First-principles data

HfZrS3O (Imma), Imm2 order with 36% unlike pairs; DFT-PBE; volume 20 Å3/atom